Simulation summary

| crystal | case | theory | remark | result |
|---|---|---|---|---|
| a-InZnO (In:Zn = 2:1) | O atom (bonded to 4 In; 3.16 Å from the defect) at interstitial H (charge -1; as H on metal; nearest metals In at 1.9 Å, In at 2.0 Å, In at 2.2 Å, In at 3.0 Å and Zn at 3.3 Å) | HSE06 on r²SCAN geometries | such values missed their lab check; a learned potential made the glass; usually not the lowest form at this charge; includes a lasting rearrangement of the glass | nuclear quadrupole coupling constant C_Q of ¹⁷O 3.59 MHz |
| amorphous In-Ga oxide (In:Ga = 1:1) | O atom (bonded to 3 Ga; 2.87 Å from the defect) at interstitial H (charge -1; as a hydroxyl; nearest metals Ga at 2.5 Å, In at 2.5 Å, In at 2.7 Å, In at 2.7 Å and In at 2.8 Å) | HSE06 on r²SCAN geometries | such values missed their lab check; a learned potential made the glass; it may ionize in a larger cell; metals trap two of the electrons, and in HSE06 such forms are almost never as stable as charge +1; includes a lasting rearrangement of the glass | nuclear quadrupole coupling constant C_Q of ¹⁷O 5.47 MHz |
| a-InZnO (In:Zn = 1:3) | O atom (bonded to 4 Zn; 2.82 Å from the defect) at an O vacancy holding one H (charge -1; as H on metal; the missing O was bonded to 1 In and 3 Zn; nearest metals Zn at 1.9 Å, Zn at 2.0 Å, Zn at 2.1 Å, In at 2.2 Å and Zn at 3.1 Å) | LAK on r²SCAN geometries | such values missed their lab check; a learned potential made the glass; it may ionize in a larger cell; metals trap two of the electrons, and in HSE06 such forms are almost never as stable as charge +1 | nuclear quadrupole coupling constant C_Q of ¹⁷O 2.12 MHz |
| amorphous Ga-Zn oxide (Ga:Zn = 5:1) | O atom (bonded to 2 Ga and 1 Zn; 3.82 Å from the defect) at an O vacancy holding two H (charge 0; as two H on metals; the missing O was bonded to 3 Ga; nearest metals Ga at 1.8 Å, Ga at 2.1 Å, Ga at 2.2 Å, Ga at 3.1 Å and Zn at 3.4 Å) | HSE06 on r²SCAN geometries | such values missed their lab check; a learned potential made the glass | nuclear quadrupole coupling constant C_Q of ¹⁷O 5.91 MHz |
| amorphous indium gallium zinc oxide with an atomic ratio of In:Ga:Zn = 3:1:1 | O atom (bonded to 3 In at 2.03 to 2.11 Å), defect-free, quenched sample 8 | r²SCAN | such values missed their lab check; a learned potential made the glass | nuclear quadrupole coupling constant C_Q of ¹⁷O 5.24 MHz; η (EFG) 0.22 |
| amorphous indium gallium zinc oxide with an atomic ratio of In:Ga:Zn = 1:4:1 | O atom (bonded to 1 In, 1 Ga and 1 Zn; 2.84 Å from the defect) at an O vacancy (charge +2; the missing O was bonded to 2 Ga and 1 Zn; nearest metals Ga at 2.2 Å, Zn at 2.5 Å, Ga at 2.9 Å, Ga at 3.0 Å and Ga at 3.2 Å) | r²SCAN | such values missed their lab check; a learned potential made the glass; includes a lasting rearrangement of the glass | nuclear quadrupole coupling constant C_Q of ¹⁷O 5.25 MHz; η (EFG) 0.36 |
| amorphous indium gallium zinc oxide with an atomic ratio of In:Ga:Zn = 1:3:6 | O atom (bonded to 2 Ga and 1 Zn; 3.15 Å from the defect) at an O vacancy holding one H (charge -1; as H on metal; the missing O was bonded to 4 Zn; nearest metals Zn at 1.6 Å, Zn at 1.8 Å, Zn at 1.8 Å, Zn at 2.3 Å and Zn at 3.1 Å) | LAK on r²SCAN geometries | such values missed their lab check; a learned potential made the glass; metals trap two of the electrons, and in HSE06 such forms are almost never as stable as charge +1 | nuclear quadrupole coupling constant C_Q of ¹⁷O 5.58 MHz |
| amorphous Ga-Zn oxide (Ga:Zn = 1:1) | O atom (bonded to 3 Ga; 3.28 Å from the defect) at an O vacancy (charge +2; the missing O was bonded to 2 Ga and 1 Zn; nearest metals Zn at 1.5 Å, Ga at 2.1 Å, Ga at 2.9 Å, Zn at 3.1 Å and Ga at 3.3 Å) | LAK on r²SCAN geometries | such values missed their lab check; a learned potential made the glass; includes a lasting rearrangement of the glass | nuclear quadrupole coupling constant C_Q of ¹⁷O 5.31 MHz |
| a-InZnO (In:Zn = 5:1) | O atom (bonded to 4 In; 3.67 Å from the defect) at interstitial H (charge -1; as a hydroxyl; nearest metals In at 2.4 Å, In at 2.7 Å, In at 2.8 Å, In at 2.8 Å and Zn at 3.2 Å) | LAK on r²SCAN geometries | such values missed their lab check; a learned potential made the glass; it may ionize in a larger cell; metals trap two of the electrons, and in HSE06 such forms are almost never as stable as charge +1; includes a lasting rearrangement of the glass | nuclear quadrupole coupling constant C_Q of ¹⁷O 3.73 MHz |
| a-InZnO (In:Zn = 1:1) | O atom (bonded to 2 In and 2 Zn at 1.92 to 2.17 Å), defect-free, quenched sample 6 | r²SCAN | such values missed their lab check; a learned potential made the glass | nuclear quadrupole coupling constant C_Q of ¹⁷O 2.05 MHz; η (EFG) 0.48 |
| amorphous indium gallium zinc oxide with an atomic ratio of In:Ga:Zn = 5:1:6 | O atom (bonded to 2 In and 1 Ga; 1.58 Å from the defect) at interstitial H (charge +1; as a hydroxyl; nearest metals Zn at 2.4 Å, Zn at 2.4 Å, In at 2.6 Å, Ga at 2.7 Å and In at 2.9 Å) | LAK on r²SCAN geometries | such values missed their lab check; a learned potential made the glass | nuclear quadrupole coupling constant C_Q of ¹⁷O 2.80 MHz |
| amorphous indium gallium zinc oxide with an atomic ratio of In:Ga:Zn = 2:1:3 | O atom (bonded to 1 In, 1 Ga and 2 Zn; 3.44 Å from the defect) at interstitial H (charge -1; as a hydroxyl; nearest metals Zn at 2.3 Å, Zn at 2.3 Å, Zn at 2.5 Å, Zn at 2.6 Å and Zn at 2.8 Å) | r²SCAN | such values missed their lab check; a learned potential made the glass; metals trap two of the electrons, and in HSE06 such forms are almost never as stable as charge +1; includes a lasting rearrangement of the glass | nuclear quadrupole coupling constant C_Q of ¹⁷O 2.26 MHz; η (EFG) 0.57 |
| a-InZnO (In:Zn = 1:2) | O atom (bonded to 1 In and 3 Zn; 2.70 Å from the defect) at an O vacancy with two H 4.3 Å away (charge 0; as two H on metals; the missing O was bonded to 4 In; the metals nearest to the vacant site are In at 2.2 Å, In at 2.7 Å, In at 2.7 Å, In at 2.9 Å and Zn at 3.0 Å) | LAK on r²SCAN geometries | such values missed their lab check; a learned potential made the glass; includes a lasting rearrangement of the glass | nuclear quadrupole coupling constant C_Q of ¹⁷O 2.60 MHz |
| a-InGaO (In:Ga = 3:1) | O atom (bonded to 4 In; to 3 In without the defect; 3.23 Å from the defect) at an O vacancy holding one H (charge +1; as H on metal; the missing O was bonded to 4 In; nearest metals In at 2.2 Å, In at 2.3 Å, In at 2.3 Å, In at 2.4 Å and In at 3.6 Å) | HSE06 on r²SCAN geometries | such values missed their lab check; a learned potential made the glass | nuclear quadrupole coupling constant C_Q of ¹⁷O 1.15 MHz |
| a-GaZnO (Ga:Zn = 1:2) | O atom (bonded to 1 Ga and 3 Zn at 1.89 to 2.01 Å), defect-free, quenched sample 5 | r²SCAN | such values missed their lab check; a learned potential made the glass | nuclear quadrupole coupling constant C_Q of ¹⁷O -2.29 MHz; η (EFG) 0.73 |
| a-InGaO (In:Ga = 1:2) | O atom (bonded to 2 In and 1 Ga at 1.78 to 2.13 Å), defect-free, quenched sample 3 | r²SCAN | such values missed their lab check; a learned potential made the glass | nuclear quadrupole coupling constant C_Q of ¹⁷O 6.37 MHz; η (EFG) 0.23 |
| a-InGaO (In:Ga = 2:1) | O atom (bonded to 2 In and 1 Ga; 3.10 Å from the defect) at an O vacancy (charge +2; the missing O was bonded to 4 In; nearest metals In at 2.3 Å, In at 2.4 Å, In at 2.5 Å, In at 2.8 Å and In at 3.0 Å) | LAK on r²SCAN geometries | such values missed their lab check; a learned potential made the glass | nuclear quadrupole coupling constant C_Q of ¹⁷O 5.30 MHz |
| amorphous In-Ga-Zn oxide (In:Ga:Zn = 3:2:1) | O atom (bonded to 4 In; 3.24 Å from the defect) at interstitial H (charge +1; as a hydroxyl; nearest metals Ga at 2.4 Å, Ga at 2.6 Å, Ga at 2.6 Å, In at 2.6 Å and In at 2.9 Å) | HSE06 on r²SCAN geometries | such values missed their lab check; a learned potential made the glass | nuclear quadrupole coupling constant C_Q of ¹⁷O 3.85 MHz |
| a-GaZnO (Ga:Zn = 2:1) | O atom (bonded to 3 Ga and 1 Zn; 2.94 Å from the defect) at interstitial H (charge -1; as H on metal; nearest metals Ga at 1.5 Å, Zn at 2.4 Å, Ga at 2.5 Å, Ga at 2.9 Å and Ga at 3.3 Å) | LAK on r²SCAN geometries | such values missed their lab check; a learned potential made the glass; usually not the lowest form at this charge; the sign means little, as η is near 1 | nuclear quadrupole coupling constant C_Q of ¹⁷O -1.47 MHz |
| amorphous indium gallium zinc oxide with an atomic ratio of In:Ga:Zn = 1:2:1 | O atom (bonded to 1 In, 1 Ga and 1 Zn; 3.73 Å from the defect) at interstitial H (charge +1; as a hydroxyl; nearest metals Ga at 2.3 Å, In at 2.6 Å, Ga at 2.8 Å, Ga at 2.8 Å and Ga at 2.9 Å) | r²SCAN | such values missed their lab check; a learned potential made the glass | nuclear quadrupole coupling constant C_Q of ¹⁷O 5.44 MHz; η (EFG) 0.03 |
| amorphous Ga-Zn oxide (Ga:Zn = 1:5) | O atom (bonded to 1 Ga and 3 Zn; 3.34 Å from the defect) at an O vacancy (charge 0; the missing O was bonded to 4 Zn; nearest metals Zn at 1.5 Å, Zn at 1.8 Å, Zn at 1.9 Å, Zn at 2.5 Å and Zn at 3.3 Å) | HSE06 on r²SCAN geometries | such values missed their lab check; a learned potential made the glass | nuclear quadrupole coupling constant C_Q of ¹⁷O -4.81 MHz |
| amorphous indium gallium zinc oxide with an atomic ratio of In:Ga:Zn = 2:3:1 | O atom (bonded to 2 In and 2 Zn at 2.03 to 2.16 Å), defect-free, quenched sample 7 | HSE06 on r²SCAN geometries | such values missed their lab check; a learned potential made the glass | nuclear quadrupole coupling constant C_Q of ¹⁷O 3.22 MHz |
| amorphous Ga₂O₃ | O atom (bonded to 3 Ga; 3.19 Å from the defect) at an O vacancy holding one H (charge -1; as H on metal; the missing O was bonded to 3 Ga; nearest metals Ga at 1.5 Å, Ga at 1.7 Å, Ga at 2.0 Å, Ga at 3.1 Å and Ga at 3.3 Å) | LAK on r²SCAN geometries | such values missed their lab check; a learned potential made the glass; metals trap two of the electrons | nuclear quadrupole coupling constant C_Q of ¹⁷O 5.45 MHz |
| amorphous indium gallium zinc oxide with an atomic ratio of In:Ga:Zn = 2:1:2 | O atom (of a hydroxyl; neighbours Ga at 2.10 Å (which has 5 O), Zn at 2.14 Å (5 O), In at 2.19 Å (6 O); H at 0.971 Å; 0.97 Å from the defect) at interstitial H (charge -1; as a hydroxyl; nearest metals Ga at 2.3 Å, Ga at 2.5 Å, Ga at 2.6 Å, Zn at 2.6 Å and In at 2.6 Å) | r²SCAN | such values missed their lab check; a learned potential made the glass; metals trap two of the electrons, and in HSE06 such forms are almost never as stable as charge +1; includes a lasting rearrangement of the glass | nuclear quadrupole coupling constant C_Q of ¹⁷O -5.97 MHz; η (EFG) 0.50 |